1. HfNi2 (Fd-3m), on the lattice of HfW2: WC highest spin magnetic moment among all atomic sites 0.000 Bohr magnetons
2. TiF2 (Fm-3m): r2SCAN+rVV10 highest spin magnetic moment among all atomic sites 1.765 Bohr magnetons
3. TiNiGe (F-43m), in the unit cell of TiNiSn: DFT-PBE highest spin magnetic moment among all atomic sites 0.000 Bohr magnetons
4. TiV2CN2 (P-6m2): hybrid DFT (HSE06) highest spin magnetic moment among all atomic sites 0.511 Bohr magnetons
5. TiAgCuW (P4mm): DFT-PBE (remark: doubtful) highest spin magnetic moment among all atomic sites 0.229 Bohr magnetons
6. NbFeBi (F-43m), in the unit cell of NbFeSb: DFT-PBEsol highest spin magnetic moment among all atomic sites 0.000 Bohr magnetons
7. TiBr2 (Fm-3m): DFT-PBE highest spin magnetic moment among all atomic sites 1.634 Bohr magnetons